compound, symmetry, system, functional, result, observed
R8 germanium(10-10) slab, -, H-terminated 6.5 Å slab, GGA-PBE, nucleus-to-nucleus film thickness excluding hydrogen atoms 6.685 Å; closest contact distance among atoms other than hydrogen 2.446 Å, -
Hf2Nb3, Fmmm, "(010) surface, 4.9 Å film", GGA-PBE, electron work function 4.34 eV, -
Al4P3As, P-4m2, "neutral P-on-Al antisite (next to 4 P), under +1.5% of biaxial strain in the (001) plane, 32-atom cell", GGA-PBE, average displacement of first-nearest-neighbor atoms away from the defect site 0.013 Å; maximum atomic displacement in the host lattice 0.041 Å, -
ZrCo2, Fd-3m, -, GGA-PBEsol, mean density of states in a window of roughly ±0.4 eV centred on EF 1.257 states/eV per atom, -
AgMg2GaS4, Pmn21, -, r²SCAN, calculated band-gap energy 2.81 eV, -
CoPtGeSi(100) slab, Pmn21, t_film = 8.7 Å, GGA-PBEsol, γ_surf 2.02 J m-2, -
cubic aluminum monophosphide(110) slab, -, t_film = 11.6 Å, HSE, calculated band-gap energy 1.93 eV, "bulk AlP (sphalerite, F-43m): band gap = 2.5 eV (298 K)"
ordered In0.5Ga1.5O3, R3, "neutral Ga vacancy defect (Vac_Ga) (site 2 of 3), 40-atom host supercell, chemical potentials taken from the elemental phases", PET-OMat-S (machine-learned potential), ΔEf 8.32 eV, -